WTaAgO$_{6}$ [R3]
functional: HSE06 hybrid DFT
volume per atom: 12.9 A^3/atom

tin selenohypodiphosphate (Sn$_{2}$P$_{2}$Se$_{6}$) [P2$_{1}$/c]
functional: derived from AMSET without the carriers' screening of phonons (r2SCAN's bands fitted to HSE06's, with spin-orbit coupling), and from the phonons' Boltzmann equation (r2SCAN+rVV10)
peak p-type ZT at 900 K with the lattice thermal conductivity scaled from 300 K: 0.91